tetragonal Al₃Ti (I4/mmm), Hf dissolved, rich limits from the elemental reference phases or the onset of spontaneous vacancy formation, neglecting secondary compound phases
functional: RPBE on r²SCAN geometries
remark: the same calculation in r2SCAN missed its lab check; this route is in doubt
equilibrium activation energy Q for diffusion via Al vacancies in the Ti-rich limit, measured from its lowest-energy site: 2.73 eV
equilibrium Ea for Al-vacancy-assisted diffusion from the ground-state site, Al-rich: 5.19 eV

H-elimination step SiHN(C(CH₃)(NCH₃))(CH₃)(ad) → SiN(C(CH₃)(NCH₃))(CH₃)(ad) + H(ad) on Ni(111)
functional: harmonic transition-state theory on optB88-vdW//rev-vdW-DF2
remark: the same calculation in rev-vdW-DF2 missed its lab check on barriers
log₁₀ of the forward rate constant kf (s⁻¹) at 200 °C: 8.1
log₁₀ of the forward rate constant kf (s⁻¹) at 300 °C: 8.9
log₁₀ of the forward rate constant kf (s⁻¹) at 400 °C: 9.4
log10 of the reverse rate coefficient in s⁻¹ per surface site at 300 °C, for unit coverages of the reacting species: 5.8

Cu interstitial in a-HfO₂, charge state +1, EF at midgap, averaged over the lowest-energy site of each cell
functional: r²SCAN+rVV10 on r²SCAN geometries
remark: not checked against measurements; a learned potential made the glass; the glass settled further in some cells
formation energy with μ_Cu = E(bulk Cu): 0.75 eV
insertion energy relative to an isolated Cu atom: -3.38 eV

bare Co(0001), reaction Hf(NMe2)4 → C8H23HfN4* + H* (by C-H scission; Hf(NMe2)4 = tetrakis(dimethylamido)hafnium) at a full inhibitor layer of acetylacetone (enol) (bound by Hacac → C5H7O2* + ½ H2; 2.7 per nm²), 1.47 nm² cell, gas at 10 Pa
functional: transition-state theory on rev-vdW-DF2//r²SCAN+rVV10
remark: not checked against measurements; a product has no bond to the surface, and might desorb; from a constrained structure, not a true saddle; the inhibitors move aside, over an unknown barrier; with estimated vibrations
log10(k_−1/s⁻¹) for the reverse step at 250 °C: 6.9

cubic Cu (Fm3̄m), point defect Cl_Cu
functional: RPBE + defect scattering theory
specific residual resistivity (dilute limit): 8.56 μΩ cm per at.%

a-SiO₂ (4.1 OH/nm²), reaction O-H* + RuO4 → O-RuO3(OH)* at a full inhibitor layer of butylphosphonic acid (bound by BuPO3H2 + OH* → PC4H10O3* + H2O; 3.4 per nm²), 1.45 nm² supercell, gas pressure 10 Pa
functional: transition-state theory on rev-vdW-DF2//r²SCAN+rVV10
remark: not checked against measurements; one patch of a glass that a learned potential made; the product can fall back, so it assumes a further step that takes 1 s; the slab has a lower form; with estimated vibrations
log10 of the net rate per site in s⁻¹ at 150 °C, ignoring competing reactions: -32.8
log10 of the net rate per site in s⁻¹ at 250 °C, ignoring competing reactions: -28.9
log10 of the net rate per site in s⁻¹ at 350 °C, ignoring competing reactions: -26.2

amorphous In-Ga-Zn oxide (In:Ga:Zn = 1:3:2), O atom (neighbours Zn at 1.96 Å (which has 4 O), Ga at 1.98 Å (6 O), In at 2.19 Å (5 O), Zn at 2.28 Å (5 O)), defect-free, quenched sample 1, 1 eV broadening, energy scale calibrated to ZnO's measured peak
functional: LAK with a full core hole on r²SCAN geometries
remark: not checked against measurements; a learned potential made the glass
cross section at the 1st of 4 maxima in the O K-edge NEXAFS spectrum: 1.15 Mb
O K-edge absorption cross section at the 2nd of 4 peaks: 0.70 Mb
O K-edge XANES peak cross-section (peak 3 of 4): 0.68 Mb
O K-edge absorption cross section at the 4th of 4 peaks: 0.40 Mb

breakup of a free Mo(OH) molecule into atomic molybdenum and OH⁻ on electron capture
functional: ωB97M-V//ωB97X-D3(BJ)
remark: not checked against measurements
reaction threshold energy from thermochemistry at 0 K: 1.91 eV